| Formula | Symmetry | Case | Theory | Result |
|---|---|---|---|---|
| Cs2KI3 | P-3m1 | (11-20)-oriented surface, 5.2 Å film | HSE06 | EA 1.4 eV |
| Sc2CrSbO8 | Cmmm | neutral Li interstitial, 24-atom cell | HLE16 | M_tot per cell 2.999 μB; highest spin magnetic moment among all atomic sites 2.445 μB |